According to r2SCAN+rVV10, a free-standing ZrO₂ slab (parent phase: monoclinic P21/c, orientation: (100), cation layers: 6) (pristine surface) (remark: not checked against measurements) has an average Bader charge per cation in cation layer 1 from each surface, both sides averaged of 2.58 e, an average Bader charge per cation in cation layer 2 from each surface, both sides averaged of 2.66 e and an average Bader charge per cation in cation layer 3 from each surface, both sides averaged of 2.67 e.
According to r2SCAN+rVV10, a free-standing HfO₂ slab (parent phase: monoclinic P21/c, orientation: (111), cation layers: 2) (after in-plane lattice relaxation, areas referred to the as-cut slab, bare surfaces) (remark: not checked against measurements; the film left that phase as it relaxed, and what it became depends on the search) has an average Bader charge per cation in cation layer 1 from each surface, both sides averaged of 2.66 e.
According to r2SCAN+rVV10, a free-standing (111) film of 2 cation layers cut from polar orthorhombic (Pca21) Hf0.5Zr0.5O2 (polar axis c, Hf and Zr in alternate planes, with 4 H2O taken up on each face and 1 × (H⁺ taken off on the positive face and H⁺ added on the negative face) per 45 Å² cell) (remark: not checked against measurements) has a mean cation q_Bader (cation layer 1 from the +P face) of 2.67 e and a mean cation q_Bader (cation layer 2 from the +P face) of 2.67 e.